Simulation summary

wurtzite GaN (space group P63mc), B on Ga's site next to Be on Ga's site, charge 0, spin 1/2, about Cs symmetry, nucleus: N with 1 B at 1.67 Å and 3 Ga at 1.98 to 2.00 Å, 2.51 Å from the atom with the most spin
functional: r2SCAN on HSE06 geometries
remark: in a test radical the isotropic part was over 25% off the all-electron value
isotropic hyperfine parameter A_iso of ¹⁴N: 18.8 MHz
dipolar hyperfine coupling T of ¹⁴N (A∥ = A_iso + 2T): 4.96 MHz

zincblende BN, sulfur on the nitrogen site neighboring a boron vacancy, charge -1, spin 1/2, about C3v symmetry, nucleus: N with 4 B at 1.55 to 1.60 Å, 4.81 Å from the atom with the most spin, mean of 3 alike
functional: DD-PBE0 on HSE06 geometries
isotropic hyperfine parameter A_iso of ¹⁴N: 3.40 MHz
dipolar hyperfine coupling T of ¹⁴N (A∥ = A_iso + 2T): 0.80 MHz
¹⁴N NQCC: -0.25 MHz
Voronoi spin population of the atom: 0.013 electrons

wurtzite AlN (space group #186), calcium on the aluminum site neighboring magnesium on the aluminum site, charge -1, spin 1/2, about Cs symmetry, nucleus: N with 4 Al at 1.86 to 1.91 Å, 2.8 Å from the atom with the most spin, mean of 2 alike
functional: DD-PBE0 on HSE06 geometries
isotropic hyperfine parameter A_iso of ¹⁴N: 3.97 MHz
dipolar hyperfine coupling T of ¹⁴N (A∥ = A_iso + 2T): 2.77 MHz
¹⁴N NQCC: 0.13 MHz
Voronoi spin population of the atom: 0.047 electrons